Calculated properties

Task: estimate the HISS result for a phosphorus atom occupying a carbon lattice site (next to 4 Ge) in Ge₆Si₅C₃ [Cm, #8] (1/6 substitution).
Answer: density of states within about 0.4 eV of the Fermi energy 0.105 states/eV per atom

Task: estimate the r²SCAN result for La4AlSbSeS [P-1].
Answer: density of states within about 0.4 eV of the Fermi energy 0.514 states/eV per atom and mixing energy relative to La₄AlSbSe₂ and La₄AlSbS₂ in the P2/m structure 4.280 meV atom⁻¹

Q: What does r²SCAN+rVV10 give for ZrSc₇Pt₄Zn₂ [R3̄m, #166] (two solute atoms far from each other)?
A: The density of states within about 0.4 eV of the Fermi energy is 0.650 states/eV per atom.

Task: estimate the MS-B86bl result for a neutral yttrium vacancy defect in LaYSbTe [R3m, #160] (28 atoms/cell).
Answer: density of states within about 0.4 eV of the Fermi energy 0.343 states/eV per atom